Simulation summary

Formula & Symmetry & Method & HSE06 fully quasi-harmonic mean linear CTE at 300 K [ppm/K] \\
\hline
spinel MgCo₂O₄ & - & fully quasi-harmonic phonons in HSE06 (with r²SCAN's k-mesh correction) & 4.4 \\
MgCu6Zn5 & P-3m1 & fully quasi-harmonic phonons in HSE06 (with r²SCAN's k-mesh correction) & 25.9 \\
La₃Ge₆N₁₁ & P4bm & fully quasi-harmonic phonons in HSE06 (with r²SCAN's k-mesh correction) & 4.4 \\
YCoC2 & Amm2 & fully quasi-harmonic phonons in HSE06 (with r²SCAN's k-mesh correction) & 7.4 \\